Formula; Space group; Theory; ΔH_f [eV/atom]; experiment
EuO; Fm-3m; RPBE; -2.59; formation enthalpy = -145.2 kcal/mol (298 K, corrected for assumed Eu2O3 content of EuO1.02 sample, aqueous solution calorimetry)
ferruccite (sodium tetrafluoroborate); -; SCAN; -3.19; formation enthalpy = -1844.7 kJ/mol (298 K)